{"formula": "Fe4GaZn", "sg": "C2/m", "case": "(010) surface, thickness t = 4.0 Å", "xc": "r²SCAN", "work function Φ [eV]": 4.62}
{"formula": "CuSnSb", "sg": "P3m1", "case": "(11-20) surface, 6.1 Å film", "xc": "LDA", "work function Φ [eV]": 4.52}
{"formula": "CaIn2Pd", "sg": "Cmcm", "case": "(001) surface, thickness t = 15.5 Å", "xc": "HSE06", "work function Φ [eV]": 4.07}
{"formula": "Pd3Ni2", "sg": "C2/c", "case": "(110) surface, 8.2 Å film", "xc": "PBEsol", "work function Φ [eV]": 5.00}
{"formula": "BaZnIn", "sg": "C2/m", "case": "(010) surface, 7.5 Å film", "xc": "PBEsol", "work function Φ [eV]": 3.00}
{"formula": "S2Se2TaW", "sg": "Cm", "case": "freestanding sheet, 2-layer", "xc": "LDA", "remark": "doubtful", "work function Φ [eV]": 6.00}
{"formula": "PdTi4", "sg": "I4/mmm", "case": "(001) surface, thickness t = 8.5 Å", "xc": "MS-PBEl", "work function Φ [eV]": 3.18}
{"formula": "Co2ZnGe", "sg": "P4/mmm", "case": "(110) surface, 10.0 Å film", "xc": "r²SCAN", "work function Φ [eV]": 4.87}
{"formula": "InTi8", "sg": "I4/mmm", "case": "(100) surface, thickness t = 17.7 Å", "xc": "r²SCAN", "work function Φ [eV]": 3.22}
{"formula": "Co3FeY2", "sg": "P63/mmc", "case": "(10-10) surface, thickness t = 13.2 Å", "xc": "optPBE-vdW", "work function Φ [eV]": 3.12}
{"formula": "Fe5Hf4Zr", "sg": "P4/mmm", "case": "(110) surface, thickness t = 8.8 Å", "xc": "r²SCAN", "remark": "doubtful", "work function Φ [eV]": 4.34}
{"formula": "Mg2Pt", "sg": "I4/mcm", "case": "(101) surface, thickness t = 18.9 Å", "xc": "r²SCAN", "work function Φ [eV]": 3.88}
{"formula": "CrRu2", "sg": "P63/mmc", "case": "(10-10) surface, thickness t = 14.2 Å", "xc": "LDA", "work function Φ [eV]": 4.26}
{"formula": "GeHfSe", "sg": "P4/nmm", "case": "(100) surface, thickness t = 14.7 Å", "xc": "PBEsol", "work function Φ [eV]": 4.34}
{"formula": "MoNbS2Se2", "sg": "C2/m", "case": "freestanding sheet, 1 layer thick", "xc": "LDA", "remark": "doubtful", "work function Φ [eV]": 5.91}
{"formula": "Co6Cu", "sg": "C2/m", "case": "(001) surface, thickness t = 14.7 Å", "xc": "PBEsol", "work function Φ [eV]": 4.57}
{"formula": "In3Ir2", "case": "thin film exposing the (0001) face, t ≈ 11 Å, outermost In atoms replaced with Ga", "xc": "PBEsol", "work function Φ [eV]": 4.89}
{"formula": "Cu2O5Y2", "sg": "C2/m", "case": "(100) surface, thickness t = 22.9 Å", "xc": "HSE06", "remark": "doubtful", "work function Φ [eV]": 4.92}
{"formula": "Ge2Sc", "sg": "Cmcm", "case": "(100) surface, thickness t = 3.9 Å", "xc": "HISS", "work function Φ [eV]": 4.16}
{"formula": "CoF4Rb2", "sg": "I4/mmm", "case": "(001) surface, thickness t = 20.5 Å", "xc": "MS0", "remark": "doubtful", "work function Φ [eV]": 2.34}
{"formula": "ClCuI", "sg": "C2/m", "case": "freestanding sheet, 2-layer", "xc": "rev-vdW-DF2", "remark": "doubtful", "work function Φ [eV]": 5.89}
{"formula": "Ge4Ni", "sg": "P4/nbm", "case": "(001) surface, thickness t = 10.4 Å", "xc": "PBEsol", "work function Φ [eV]": 4.53}
{"formula": "IrSiSr", "sg": "P213", "case": "(001) surface, thickness t = 6.4 Å", "xc": "r2SCAN+D3(BJ)", "work function Φ [eV]": 3.32}
{"formula": "CrMnNb2", "sg": "Fm-3m", "case": "(110) surface, thickness t = 10.8 Å", "xc": "PBEsol+SOC", "work function Φ [eV]": 4.60}
{"formula": "Al2AuGaLa", "case": "thin film exposing the (100) face, t_film ≈ 9 Å, surface ∥ parent {100}_tet, In replacing the outermost Al", "xc": "PBEsol", "work function Φ [eV]": 4.08}
{"formula": "La3NiPt2Sn3", "case": "thin film exposing the (10-10) face, ~13 Å thick, indexed on the ordered crystal's axes, outermost La replaced by Y", "xc": "HSE06", "work function Φ [eV]": 3.38}
{"formula": "RuTi3", "sg": "Cmcm", "case": "(010) surface, thickness t = 4.4 Å", "xc": "r2SCAN+rVV10+SOC", "work function Φ [eV]": 4.32}
{"formula": "Al2NiPd6", "case": "thin film exposing the (001) face, t_film ≈ 12 Å, surface ∥ parent {110}_tet, In replacing the outermost Al", "xc": "vdW-DF-cx", "work function Φ [eV]": 4.55}
{"formula": "SbTaTi", "sg": "I4/mmm", "case": "(001) surface, thickness t = 21.4 Å", "xc": "PBEsol", "work function Φ [eV]": 3.60}
{"formula": "AuMgPdZn", "sg": "F-43m", "case": "(110) surface, thickness t = 13.3 Å", "xc": "rMS-RPBEl", "work function Φ [eV]": 4.23}
{"formula": "As3Ba2La4N2", "sg": "I4/mmm", "case": "(101) surface, thickness t = 14.3 Å", "xc": "r2SCAN+SOC", "work function Φ [eV]": 1.65}
{"formula": "Al5Ni2Zr", "sg": "I4/mmm", "case": "(100) surface, thickness t = 4.0 Å", "xc": "r2SCAN+SOC", "work function Φ [eV]": 4.33}